Calculated properties

Task: estimate the HISS result for LiTbSe2 (R-3m).
Answer: largest atomic spin magnetic moment 6.001 Bohr magnetons

Q: What does GGA-PBEsol give for a (010) slab of Fe2O7P2 (#14) (thickness t = 9.8 Å)?
A: The largest atomic spin magnetic moment is 3.458 Bohr magnetons.